Computed values

Formula & System & Theory & Ga-As Wiberg bond order (bond to the leaving group) & Intrinsic atomic orbital charge on the central Ga [e] & Intrinsic atomic orbital charge on the leaving As [e] & Ga-F Wiberg bond order (new bond) \\
\hline
first intermediate along the pathway for aqueous Ga–As cleavage by HF in GaAs modeled as the Ga(OH)2(H2O)-AsH2 cluster & 2 further explicit waters, etchant at 1 mol/L, a path on which the metal first binds the new group; at this point: with the bond whole and a new group other than water on the metal & ωB97M-V/SMD//B3LYP-D4 & 0.99 & 1.11 & -0.10 & 0.51 \\